Simulation summary

## reaction (EtCp)* → cyclo[C(CHCH3)CHCHCHCH]* + H* on Al/Ir-terminated IrAl(110)
RPBE//rev-vdW-DF2 results
energy barrier for the surface reaction from the adsorbed initial state: 0.40 eV

## surface reaction Al(CH3)F_ads → Al(CH3)_ads + F_ads on single-crystal Ru(0001)
optB88-vdW//rev-vdW-DF2 results
remark: the same calculation in rev-vdW-DF2 missed its lab check
energy barrier for the surface reaction from the adsorbed initial state: 1.01 eV

## the reaction CO2* → CO* + O* on Al/Ni-terminated NiAl(110)
rev-vdW-DF2 results
remark: this method missed its lab check
energy barrier for the surface reaction from the adsorbed initial state: 0.67 eV
apparent activation energy relative to the gas-phase reactant: -0.03 eV

## the reaction C2H5* → CH3* + CH2* on Ni/Si-terminated NiSi(010) (axes b < a < c)
optB88-vdW//rev-vdW-DF2 results
remark: the same calculation in rev-vdW-DF2 missed its lab check
energy barrier for the surface reaction from the adsorbed initial state: 2.17 eV

## surface reaction WO2(C2H5)Cl_ads → WO2(C2H4)Cl_ads + H_ads on single-crystal W(110)
RPBE//rev-vdW-DF2 results
energy barrier for the surface reaction from the adsorbed initial state: 1.56 eV

## formation of Ir(CH3C(O)CC(CH3)O)(acac)2* + H* from Ir(acac)3* on Ir(111), acac: acetylacetonate
optB88-vdW//rev-vdW-DF2 results
remark: the same calculation in rev-vdW-DF2 missed its lab check
energy barrier for the surface reaction from the adsorbed initial state: 0.57 eV
apparent activation energy relative to the gas-phase reactant: -1.65 eV

## the reaction TiNBr2* → TiBr2* + N* on N/Ti-terminated TiN(100)
optB88-vdW//rev-vdW-DF2 results
remark: the same calculation in rev-vdW-DF2 missed its lab check
energy barrier for the surface reaction from the adsorbed initial state: 2.96 eV

## bond scission of adsorbed SiCl3CH3 that gives CH3* and SiCl3* on the Si-terminated (111) surface of CoSi2
optB88-vdW//rev-vdW-DF2 results
remark: the same calculation in rev-vdW-DF2 missed its lab check; a structure isn't fully relaxed
energy barrier for the surface reaction from the adsorbed initial state: 2.02 eV
apparent activation energy relative to the gas-phase reactant: 1.50 eV

## formation of Mo(NH)Cl4* and H* from Mo(NH2)Cl4* on the Mo/N-terminated β-Mo2N(001) slab
rev-vdW-DF2 results
remark: this method missed its lab check
energy barrier for the surface reaction from the adsorbed initial state: 1.28 eV

## the reaction AlH(CH3)2Br* → AlH(CH3)Br* + CH3* on Al-terminated Al3Ta(110)
RPBE//rev-vdW-DF2 results
remark: the barrier may be too low, as DFT didn't follow the whole path
energy barrier for the surface reaction from the adsorbed initial state: 0.84 eV

## the reaction SiH2F2* → SiH2F* + F* on Si/Ti-terminated C54-TiSi2(131) (axes a < b < c)
optB88-vdW//rev-vdW-DF2 results
remark: the same calculation in rev-vdW-DF2 missed its lab check
energy barrier for the surface reaction from the adsorbed initial state: 0.09 eV
apparent activation energy relative to the gas-phase reactant: -1.10 eV

## Ru(C6H6)* → Ru* + C6H6* step on aluminum-terminated RuAl(100)
optB88-vdW//rev-vdW-DF2 results
remark: the same calculation in rev-vdW-DF2 missed its lab check; only an estimate, as no saddle converged
energy barrier for the surface reaction from the adsorbed initial state: 1.93 eV